Calculated properties

We ran rev-vdW-DF2 on Ir(acac)(CO)2 adsorbed on Ir(211) precovered with 1.6 acac per nm² (1.82 nm² cell, acac: acetylacetonate) (remark: the layer rearranges into a higher form than its reference, and a lower one may exist; the layer has a lower arrangement that the search missed; the search may have missed a lower arrangement of the layer) and found that its longest Ir–C bond in the adsorbed species is 2.12 Å.